- fcc Al Σ3(112)[11̄0] symmetric tilt GB with Cu solute, substitutional at Al site, 2.56 solute atoms/nm²: DFT-r2SCAN (remark: the solute changed the boundary's structure) nearest-neighbour Cu–Al spacing (minimum) 2.60 angstrom, segregation-induced normal expansion of the grain boundary, relative to the undecorated boundary -0.42 angstrom
- a shorted capacitor of polar (Pca21) Hf0.5Zr0.5O2 (111) between Pt(111) electrodes, 6 cation planes thick, ordered alloy, fcc Pt strained to fit the film, abrupt single-domain model, polarization counted from cubic fluorite, with W in place of all the outermost cations and 1 O added for each outermost cation at its top interface: r2SCAN+rVV10 (remark: not checked against measurements; an electrode reconstructed) energy asymmetry between the polar states, E(Pup) − E(P_down) 0.28 J/m^2, top-electrode voltage that equalises the energies of the two polarisation states (to first order) -0.52 V